Calculated properties

4H-silicon carbide, interstitial nitrogen atom (N_i), in the most stable geometry along its diffusion pathway | DFT-PBEsol (remark: a rival form or path lies close; not checked against measurements) | lowest principal value of the defect elastic dipole, q = -1, Fermi energy at the valence-band maximum (expansion positive): 5.5 eV | elastic dipole tensor, middle principal component, q = -1, EF at VBM, positive if the defect expands the lattice: 6.4 eV | largest eigenvalue of the defect force-dipole tensor at charge -1, with the Fermi level at the valence band edge (positive when the defect expands the lattice): 31.2 eV
monoclinic hafnia, hafnium interstitial (Hf_i), lowest-energy configuration for each charge state | DFT-r2SCAN (remark: a doubtful state; not checked against measurements) | lowest principal value of the defect elastic dipole, q = +4, Fermi energy at the valence-band maximum (expansion positive): 14.9 eV | elastic dipole tensor, middle principal component, q = +4, EF at VBM, positive if the defect expands the lattice: 28.9 eV | largest eigenvalue of the defect force-dipole tensor at charge +4, with the Fermi level at the valence band edge (positive when the defect expands the lattice): 33.5 eV
c-silicon, interstitial carbon atom (C_i), in the most stable geometry along its diffusion pathway | DFT-HSE06 (remark: the same calculation in r2SCAN missed its lab check) | lowest principal elastic dipole moment at charge 0 (positive sign: defect expands the lattice): -5.0 eV | middle principal value of the elastic dipole tensor Pij at q = 0 (positive = expands the crystal): 4.2 eV | largest principal value of the elastic dipole tensor in charge state 0 (positive for lattice expansion): 15.0 eV